HSE gives Cu2ZnAl2 (Pmmn) (remark: doubtful: it includes the strain energy of another functional's geometry) a formation energy per atom of -0.15 eV atom⁻¹. DFT-LDA predicts that GaAl4P2As3 (R3m) (remark: doubtful: it includes the strain energy of another functional's geometry) has a formation energy per atom of -0.48 eV atom⁻¹. BEEF-vdW predicts that Nb₂TiV (F4̄3m) (remark: doubtful: it includes the strain energy of another functional's geometry) has a formation energy per atom of 0.08 eV atom⁻¹. r²SCAN predicts that ordered Ba₀.₅Sr₀.₅LaVO₄ (Amm2) has a formation energy per atom of -3.17 eV atom⁻¹. optPBE-vdW predicts that Ba8Ir4Cu3Au (R3m) (remark: doubtful: it includes the strain energy of another functional's geometry) has a formation energy per atom of -0.26 eV atom⁻¹. DFT-LDA predicts that Al₂PdTi₃ (Cmmm) (remark: doubtful: it includes the strain energy of another functional's geometry) has a formation energy per atom of -0.50 eV atom⁻¹. r²SCAN gives ordered Sr₁.₅Ca₀.₅CuSb (P4̄m2) a formation energy per atom of -0.62 eV atom⁻¹. GGA-PBEsol gives ordered GaSc₁.₅Al₀.₅N₂P (Cm) a formation energy per atom of -0.84 eV atom⁻¹. r²SCAN+D3(BJ) gives ClHOTh (R3̄m) a formation energy per atom of -2.62 eV atom⁻¹. r²SCAN predicts that Sc2InSe (R-3m) has a formation energy per atom of -1.15 eV atom⁻¹. PET-OMat-S (machine-learned potential) predicts that Ag₂Au₆Ge (Cmmm) has a formation energy per atom of 0.00 eV atom⁻¹. PET-MAD-S 1.6 (machine-learned potential) gives Sn2Pb3HgSe6 (C2/m) a formation energy per atom of -0.49 eV atom⁻¹. HSE gives C₅MoTi₃V (Cm) a formation energy per atom of -0.74 eV atom⁻¹. HSE predicts that Pt₈Ta (I4/mmm) (remark: doubtful: it includes the strain energy of another functional's geometry) has a formation energy per atom of -0.51 eV atom⁻¹. PET-MAD-S 1.6 (machine-learned potential) gives LaYBiTe (R3m) a formation energy per atom of -1.49 eV atom⁻¹. MACE-MPA-0+D3(BJ) (machine-learned potential) predicts that N₄OSr₈ (F4̄3m) has a formation energy per atom of -0.98 eV atom⁻¹. AM05 gives Ca₃OSi (Imma) a formation energy per atom of -1.56 eV atom⁻¹. GGA-PBEsol gives ordered Ta₁.₅Nb₁.₅S₄ (Pm) a formation energy per atom of -1.20 eV atom⁻¹. DFT-LDA gives InNTi₂ MAX phase (remark: doubtful: it includes the strain energy of another functional's geometry) a formation energy per atom of -1.39 eV atom⁻¹. GGA-PBEsol predicts that AlNa₂ScSe₃Te (C2/m) has a formation energy per atom of -1.15 eV atom⁻¹. GGA-PBEsol gives Pb2Zr3O8 (C2/m) a formation energy per atom of -2.70 eV atom⁻¹. GGA-PBEsol predicts that Co₄RuSi₅ (P4/mmm) has a formation energy per atom of -0.55 eV atom⁻¹. HSE predicts that AlB2AsPSb (Cm) has a formation energy per atom of -0.01 eV atom⁻¹. DFT-LDA predicts that AsPSe₃ (C2/m) (remark: doubtful: it includes the strain energy of another functional's geometry) has a formation energy per atom of -0.01 eV atom⁻¹. GGA-PBEsol predicts that ordered PbSe₀.₄Te₀.₆ (I4/mmm) has a formation energy per atom of -0.42 eV atom⁻¹. PET-OMAD-S (machine-learned potential) gives ordered Ag₂CdSiSe₀.₅S₀.₅Te₃ (P1) a formation energy per atom of -0.16 eV atom⁻¹. PET-OMat-S (machine-learned potential) predicts that ordered AgBr₀.₅Cl₁.₅ (Pm) (remark: doubtful: it includes the strain energy of another functional's geometry) has a formation energy per atom of -0.48 eV atom⁻¹. r²SCAN predicts that LiCu2TaSe2S2 (P2) has a formation energy per atom of -0.88 eV atom⁻¹. SevenNet-0+D3(BJ) (machine-learned potential) gives MgO₄SiZn (Cm) a formation energy per atom of -2.33 eV atom⁻¹. GGA-PBEsol gives Al₂AsBP₂ (I4̄m2) a formation energy per atom of -0.22 eV atom⁻¹. PET-OMat-S (machine-learned potential) predicts that HfMn₂P₂ (I4/mmm) has a formation energy per atom of -0.82 eV atom⁻¹. r²SCAN+D3(BJ)-ATM gives Ag₃AuBi₂In₂Sn₂ (P3m1) a formation energy per atom of 0.14 eV atom⁻¹.